Calculations on Ag at the Si position in Lu2Si2O7 in C2/m (1 in 6) with DFT-r2SCAN yield a net spin moment of the cell of 1 μB and a largest spin moment on one atom of 0.514 μB.
Calculations on Ta at the Y position (15-fold site) in Y2Co12P7 in P-6 (1 in 4) with BEEF-vdW (remark: doubtful: the cells may differ in a second way, such as a distortion that only some of them made, so their differences needn't come from the stated change) yield a net spin moment of the cell of 11.01 μB.
Calculations on a neutral As vacancy (next to 1 Al and 3 Ga) in Ga3Al5P4As4 in R3m (48-atom cell) with r2SCAN+D3(BJ)-ATM (remark: doubtful) yield a net spin moment of the cell of 1 μB and a largest spin moment on one atom of 0.121 μB.
With r2SCAN+rVV10, we obtain for P at the Cu position in 2H delafossite YCuO2 (1 in 8) a net spin moment of the cell of 2 μB and a largest spin moment on one atom of 0.480 μB.
Calculations on O at the F position in Fr2RbLuF6 in Fm-3m (1 in 18) with DFT-PBEsol yield a net spin moment of the cell of 1 μB and a largest spin moment on one atom of 0.828 μB.
With optB88-vdW, we obtain for a neutral Cl vacancy in a sheet of CaO4Cl2 (28-atom cell) a net spin moment of the cell of 1 μB and a largest spin moment on one atom of 0.479 μB.
Calculations on a neutral Mo-on-Te antisite in W3MoSe6Te2 in Imm2 (24-atom cell) with r2SCAN+rVV10 yield a net spin moment of the cell of 2 μB and a largest spin moment on one atom of 1.640 μB.
With DFT-PBEsol, we obtain for O at the Cl position (2-fold site) in MgTl2Cl4 in C2/m (5% O) a net spin moment of the cell of 1 μB and a largest spin moment on one atom of 0.248 μB.
With DFT-PBEsol, we obtain for a neutral Ge vacancy in GeSiO4 in P-421m (24-atom cell) (remark: doubtful: the moment doesn't fit the electron count, so bands are partly filled on this k-mesh) a net spin moment of the cell of 3.654 μB and a largest spin moment on one atom of 0.467 μB.
Calculations on P at the Se position in B4 MgSe (1 in 24) with r2SCAN+rVV10 yield a net spin moment of the cell of 1 μB and a largest spin moment on one atom of 0.459 μB.
Calculations on Co at the Si position in Mg2SiO4 in Fd-3m (1 in 8) with DFT-PBEsol yield a net spin moment of the cell of 5 μB and a largest spin moment on one atom of 2.975 μB.
Calculations on P at the O position in cubic BaZrO3 in Pm-3m (4.17% P) with DFT (LDA) yield a net spin moment of the cell of 1 μB and a largest spin moment on one atom of 0.521 μB.
With r2SCAN+rVV10, we obtain for In at the Pb position in RbPb2Br5 in Fmmm (1 in 8) a net spin moment of the cell of 1 μB and a largest spin moment on one atom of 0.352 μB.
With r2SCAN+D3(BJ)-ATM, we obtain for a neutral Sc-site vacancy (site 5 of 6) in YSc6InN8 in R3m (48-atom cell) (remark: doubtful: the moment doesn't fit the electron count, so bands are partly filled on this k-mesh) a net spin moment of the cell of 2.28 μB and a largest spin moment on one atom of 0.419 μB.
Calculations on Ga at the Cd position in MgCdZn4S6 in R3 (1 in 4) with r2SCAN+D4 (remark: doubtful: the moment doesn't fit the electron count, so bands are partly filled on this k-mesh) yield a net spin moment of the cell of 0.750 μB and a largest spin moment on one atom of 0.212 μB.
With DFT-PBEsol, we obtain for Ni substituting for Mo (site 2 of 2) in beta-MgMoO4 in C2/m (1 in 4) a net spin moment of the cell of 4 μB and a largest spin moment on one atom of 1.371 μB.